DFT results

crystal; space group; functional; energy of mixing from HfZrSi2O8 and HfZrGe2O8 in the Pm structure [meV/atom]
HfZrSiGeO8; Pm; DFT (PBE); 12.33